First-principles data

Compound; Symmetry; Case; Method; Remark; Result
α-cristobalite SiO2(101) surface with 4.9 single silanol groups per nm²; -; "band of the O-H stretch of hydrogen-bonded OH bonded to Si (the lower in wavenumber of 2 such; one mode per cell) at the reacting site after the step O-SiMe3* + SiH(NMe2)3 → O-SiH(NMe2)2* + SiMe3(NMe2) (earlier: SiMe3(NMe2) binds at O-H and loses NMe2 as HNMe2), simulation cell of 1.6 nm²"; rev-vdW-DF2; "such values missed their lab check in r2SCAN+rVV10; the product may have lower forms"; harmonic wavenumber 2593 1/cm
β-Si3N4(0001) functionalized with NH2 at 6.0/nm² and NH at 6.0/nm²; -; "band of the skeletal bend at Si bonded to C, N and two O (mixed with the skeletal bend at C bonded to two C and Si; skeletal bend at CH bonded to two C; the 2nd highest in wavenumber of 3 such; one mode per cell) at the reacting site after the step N-H* + SiPh(OMe)3 → N-SiPh(OMe)2* + MeOH, simulation cell of 1.5 nm²"; DFT-PBEsol; "such values missed their lab check in r2SCAN+rVV10; the product may have lower forms; less sure, as it couples to atoms that were held"; harmonic wavenumber 476 1/cm
hydroxylated m-HfO2(001) (7.6 μ-OH per nm²); -; "band of the bend of OH bonded to two Hf and Mo (the lower in wavenumber of 2 such; one mode per cell) at the reacting site before the step O-H* + O-MoO2Cl* → (O)2MoO2* + HCl (earlier: MoO2Cl2 binds at O-H and loses Cl as HCl), simulation cell of 1.1 nm²"; r2SCAN+rVV10; "such values missed their lab check in r2SCAN+rVV10; less sure, as it couples to atoms that were held"; harmonic wavenumber 603 1/cm
H/Si(110) (H-capped everywhere but the reacting site); -; "band of the wag of AsH2 bonded to Ge (mixed with the bend of GeH bonded to Ge and two Si; rock of AsH2 bonded to Ge; one mode per cell) at the reacting site after the step AsH3(g) → AsH2* + H* (at two bonded surface atoms (bare Ge and bare Ge)), simulation cell of 1.3 nm²"; rev-vdW-DF2; the product may have lower forms; harmonic wavenumber 547 1/cm
4H-SiC; P63mc; B on Si's site next to Mg on Si's site, 4H polytype, charge -2, C1 symmetry, local vibrational mode: the highest of 3, mostly of atoms other than the defect's B, in a phonon gap; HSE06 at r2SCAN's lattice; its lab check passed, but had no case like this; harmonic wavenumber 717 1/cm
AlN(10-10), with one NH2 on each top Al and one H on each top N; -; band of the symmetric N-H stretch of hydrogen-bonded NH2 bonded to Al (2 modes per cell) at the reacting site after the step N-H* + N-Hf(NH2)3* → (N)2Hf(NH2)2* + NH3 (earlier: HfCl4 binds at N-H and loses Cl as HCl, then NH3 replaces the grafted group's Cl with NH2, releasing HCl (three times)), 0.9 nm² cell; r2SCAN+rVV10; the product may have lower forms; "harmonic freq. (intensity-weighted avg.) 3442 1/cm; harmonic frequency ω of the deuterated analog (D for H) 2493 1/cm"
2H-MoS2; -; C-Cl pair (C_S–Cl_S), 2H polytype, at the measured lattice, charge +1, C3v symmetry, local vibrational mode: the 2nd highest of 2, 2-fold degenerate; hybrid DFT (HSE06); -; harmonic wavenumber 621 1/cm
diamond-cubic Ge; Fd-3m; In on Ge's site next to N on Ge's site, at the measured lattice, charge 0, C3v symmetry, local vibrational mode: the highest of 2, 2-fold degenerate; hybrid DFT (HSE06); -; harmonic frequency calculated in the 64-atom host supercell with one k-point 453 1/cm
bare Mo(110); -; "band of the skeletal bend at O bonded to C and two Mo (mixed with the Mo-O stretch of O bonded to C and two Mo; one mode per cell) at the reacting site after the step OMe* → H2C=O* + H* (earlier: OMe is adsorbed alone), 1.1 nm² cell"; DFT-PBEsol; "such values missed their lab check in r2SCAN+rVV10; the product may have lower forms"; harmonic wavenumber 351 1/cm
clean (0001) surface of ruthenium; -; "band of the C-C stretch of CH bonded to two C and Co (the lower in wavenumber of 2 such; one mode per cell) at the reacting site after the step CoCp(CO)2 → Co(C5H5)(CO)* + CO*, simulation cell of 1.0 nm²"; rev-vdW-DF2; "such values missed their lab check in r2SCAN+rVV10; the product may have lower forms"; harmonic wavenumber 1106 1/cm
GaN; -; F-Li pair (F_N–Li_Ga), charge 0, Cs symmetry, local vibrational mode: the 3rd highest of 6, mostly of atoms other than the defect's Li and F, in a phonon gap; PBEsol at r2SCAN's lattice; its lab check passed, but had no case like this; harmonic frequency calculated in the 72-atom host supercell with one k-point 486 1/cm
amorphous InGaZnO4 surface with 6.9 OH groups per nm²; -; band of the symmetric Zn-O stretch of OH bonded to two Zn (one mode per cell) at the reacting site after the step O-H* + O-AlCl2* → (O)2AlCl* + HCl (earlier: AlCl3 monomer binds at O-H and loses Cl as HCl), simulation cell of 1.2 nm²; DFT-PBEsol; "such values missed their lab check in r2SCAN+rVV10; one small patch, and a learned potential made the glass; other bonds also changed, which the equation doesn't show; the product may have lower forms; less sure, as it couples to atoms that were held"; harmonic wavenumber 418 1/cm